Computed values

gaseous NbBr3 by PBE0-D3(BJ) -> spin-state splitting E_BS-singlet − E_triplet 24.0 kJ mol⁻¹